Computed values

DFT (PBEsol) gives randomly placed Nb atoms on Al sites in NiAl in Pm-3m (2.8 per 100 lattice sites, or 6% of the Al sites, begun with parallel moments) a shortest distance from Nb to the nearest Nb of 2.86 Å, a shortest distance from Nb to the nearest Al of 2.85 Å, a shortest distance from Nb to the nearest Ni of 2.50 Å, a shortest distance from Al to the nearest Al of 2.79 Å, a shortest distance from Al to the nearest Ni of 2.42 Å and a shortest distance from Ni to the nearest Ni of 2.77 Å.